Calculated properties

SnWMoS6 (Cm, no. 8), +2% uniaxial strain along [010] by DD-PBE0 => calculated VBM–CBM gap 0.65 eV